Computed values

According to PBEsol, Al4SbAs3 [Amm2] has a longitudinal wave speed cL in a polycrystal of 5.435 km/s, a shear sound speed (polycrystalline) of 3.051 km/s and a Debye temperature from elastic constants of 348.2 K.
At the PBEsol level, hexagonal Fe-Al-Sn compound Fe3AlSn2 [P6/mmm] shows a longitudinal wave speed cL in a polycrystal of 5.516 km/s, a shear sound speed (polycrystalline) of 3.059 km/s and a Debye temperature from elastic constants of 400.6 K.
According to LDA, cubic Ba3GeO [Pm-3m] (on the lattice of Ba3SnO) has a longitudinal wave speed cL in a polycrystal of 3.698 km/s, a shear sound speed (polycrystalline) of 2.195 km/s and a Debye temperature from elastic constants of 231.4 K.
At the PET-MAD-S 1.6 (machine-learned potential) level, Cs2HgF6 [Fm-3m] shows a longitudinal wave speed cL in a polycrystal of 2.400 km/s, a shear sound speed (polycrystalline) of 1.399 km/s and a Debye temperature from elastic constants of 167.7 K.
At the HSE06 level, tetragonal BaLuTe2H [P4/mmm] (on the lattice of BaLuTe2F) shows a longitudinal wave speed cL in a polycrystal of 3.401 km/s, a shear sound speed (polycrystalline) of 2.027 km/s and a Debye temperature from elastic constants of 213.3 K.
At the MACE-MPA-0 (machine-learned potential) level, LiLuPdGe [F-43m] shows a longitudinal wave speed cL in a polycrystal of 4.126 km/s, a shear sound speed (polycrystalline) of 2.077 km/s and a Debye temperature from elastic constants of 271.6 K.
At the PBEsol level, rhombohedral Ta-Ti-V-W compound TaTi3V6W2 [R-3m] (R-3m order with 50% unlike pairs) shows a longitudinal wave speed cL in a polycrystal of 5.193 km/s, a shear sound speed (polycrystalline) of 2.164 km/s and a Debye temperature from elastic constants of 295.6 K.
According to PET-OMat-S (machine-learned potential), cubic calcium bismuth oxide Ca6Bi2O [Fm-3m] has a longitudinal wave speed cL in a polycrystal of 3.544 km/s, a shear sound speed (polycrystalline) of 2.054 km/s and a Debye temperature from elastic constants of 223.5 K.
According to SevenNet-l3i5 (machine-learned potential), cubic thallium mercury fluoride TlHgF3 [Pm-3m] has a longitudinal wave speed cL in a polycrystal of 3.080 km/s, a shear sound speed (polycrystalline) of 1.119 km/s and a Debye temperature from elastic constants of 140.2 K.
At the PET-OMat-S (machine-learned potential) level, cubic Hf-Ag-Cu-Al compound HfAgCuAl [F-43m] shows a longitudinal wave speed cL in a polycrystal of 4.137 km/s, a shear sound speed (polycrystalline) of 1.703 km/s and a Debye temperature from elastic constants of 225.3 K.
According to SevenNet-0 (machine-learned potential), Heusler FeCo2In has a longitudinal wave speed cL in a polycrystal of 5.314 km/s, a shear sound speed (polycrystalline) of 2.187 km/s and a Debye temperature from elastic constants of 311.2 K.
According to PET-OMat-S (machine-learned potential), TiV4Cr [F-43m] has a longitudinal wave speed cL in a polycrystal of 5.909 km/s, a shear sound speed (polycrystalline) of 2.517 km/s and a Debye temperature from elastic constants of 351.3 K.